1. beta-trisilicon tetranitride (space group P6_3/m, hexagonal), P on the N site, on the N site with 3 Si neighbours at a mean 1.74 Å, net spin 1 μB at charge -1 and 0 μB at charge -2, in a metastable form at charge -1: DD-r2SCAN (remark: one charge is never the lowest (negative U)) ΔQ (-1/-2) 2.14 amu^½ Å, largest atomic displacement between the -1 and -2 charge states 0.35 Å
2. monoclinic HfO2 (space group P21/c), vacancy of Hf, net spin 1 μB at charge -3 and 0 μB at charge -4: DD-r2SCAN (remark: one charge is never the lowest (negative U)) ΔQ (-3/-4) 3.58 amu^½ Å, largest atomic displacement between the -3 and -4 charge states 0.25 Å
3. gallium mononitride, Si on the N site, net spin 0 μB at charge +5 and 1 μB at charge +4: HISS (remark: it has rearranged away from the named sites; one charge is never the lowest (negative U); the same atoms are lower as another defect; an unsure charge correction) ΔQ (+5/+4) 5.88 amu^½ Å, largest atomic displacement between the +5 and +4 charge states 0.55 Å
4. 4H-carborundum (space group P6_3mc, hexagonal), Be on the C site, on the quasi-cubic site of C, net spin 0 μB at charge +4 and 1 μB at charge +3: HSE06 (remark: it has rearranged away from the named sites; an unsure charge correction) ΔQ (+4/+3) 1.50 amu^½ Å, largest atomic displacement between the +4 and +3 charge states 0.17 Å
5. cubic yttrium sesquioxide (space group Ia-3, cubic), O vacancy, net spin 1 μB at charge +1 and 0 μB at charge 0: HISS ΔQ (+1/0) 1.75 amu^½ Å, largest atomic displacement between the +1 and 0 charge states 0.08 Å
6. zincblende SiGe, complex of the Si vacancy and B on the Ge site, an ordered alloy, net spin 1 μB at charge 0 and 2 μB at charge -1: DD-r2SCAN (remark: the spin is unsure) ΔQ (0/-1) 3.04 amu^½ Å, largest atomic displacement between the 0 and -1 charge states 0.19 Å
7. Si dangling-bond center with three Si-O back bonds near the interface of nitrided SiO2 on (001)-oriented Si, 5.9 Å into the amorphous SiO2 from interface 1: HSE06 (remark: one site in one model; this method missed its lab check) ΔQ (+1/0) 2.9 amu^½ Å
8. InGaZnO4 (space group P2/m), Se on O's site, with its cations ordered, on the O site with 2 Ga + 2 Zn neighbours at a mean 2.03 Å, net spin 1 μB at charge +3 and 0 μB at charge +2, in a metastable form at charge +3: HISS (remark: one charge is never the lowest (negative U)) ΔQ (+3/+2) 5.26 amu^½ Å, largest atomic displacement between the +3 and +2 charge states 0.30 Å
9. CuAu-I ordered GaInAs2 (space group P-4m2, tetragonal), In vacancy, net spin 2 μB at charge -1 and 1 μB at charge -2: DD-r2SCAN ΔQ (-1/-2) 3.14 amu^½ Å, largest atomic displacement between the -1 and -2 charge states 0.10 Å
10. diamond cubic Si (space group Fd-3m), Pt on Si's site next to Sn on Si's site, net spin 0 μB at charge +2 and 1 μB at charge +1: HSE06 ΔQ (+2/+1) 2.57 amu^½ Å, largest atomic displacement between the +2 and +1 charge states 0.13 Å
11. alpha-quartz silicon(IV) oxide (space group P3_221, trigonal), As on the Si site, net spin 0 μB at charge +1 and 1 μB at charge 0: HISS (remark: one charge is never the lowest (negative U)) ΔQ (+1/0) 5.35 amu^½ Å, largest atomic displacement between the +1 and 0 charge states 0.56 Å
12. diamond-cubic Ge (space group Fd-3m), Ag on Ge's site, net spin 2 μB at charge -1 and 1 μB at charge -2: DD-r2SCAN (remark: the spin is unsure) ΔQ (-1/-2) 2.25 amu^½ Å, largest atomic displacement between the -1 and -2 charge states 0.08 Å
13. alpha-aluminum(III) oxide, Os on the Al site, net spin 3 μB at charge +2 and 2 μB at charge +1: r²SCAN ΔQ (+2/+1) 0.94 amu^½ Å, largest atomic displacement between the +2 and +1 charge states 0.08 Å
14. β-gallium sesquioxide, oxygen divacancy, on the O site with 3 Ga neighbours at a mean 1.91 Å and the O site with 3 Ga neighbours at a mean 1.87 Å, net spin 1 μB at charge +3 and 0 μB at charge +2, in a metastable form at charge +3: DD-r2SCAN (remark: one charge is never the lowest (negative U); the pair isn't bound at some charges) ΔQ (+3/+2) 4.81 amu^½ Å, largest atomic displacement between the +3 and +2 charge states 0.36 Å
15. aluminium nitride, C on the N site, net spin 0 μB at charge +3 and 1 μB at charge +2: HISS (remark: one charge is never the lowest (negative U); the spin is unsure) ΔQ (+3/+2) 2.47 amu^½ Å, largest atomic displacement between the +3 and +2 charge states 0.36 Å